Simulation summary

Task: estimate the r2SCAN result for NaMoOF2 (C2/c, No. 15).
Answer: formation energy -2.27 eV/atom

Task: estimate the PBE result for Zr3Bi (I-4, No. 82).
Answer: formation energy -0.26 eV/atom

Q: What does r2SCAN give for La2TaN2 (P4/nmm)?
A: The formation energy is -1.18 eV/atom.

Q: What does PBE give for low-cristobalite AlPO4 (C2221)?
A: The formation energy is -2.63 eV/atom.
When AlPO4 (phase not stated) is measured, the formation enthalpy is -1733.8 kJ/mol (single crystal, 298 K).